DFT results

At the r2SCAN meta-GGA level, Sc₂SbO₂ in I4/mmm, tetragonal shows a cell volume per atom of 17 Å³/atom.